orthorhombic Zn3Rb2Te4 (Ibam, no. 72), gap: HSE06, wavelength: 248, period: 100, width: 30, height: 150 | an index that was given by hand (remark: with an index that was given by hand) | TM transmittance of the wire-grid polarizer at 248 nm 41 % | real part of the film's complex refractive index at 248 nm 2.79 | extinction coefficient k of the film at 248 nm 1.60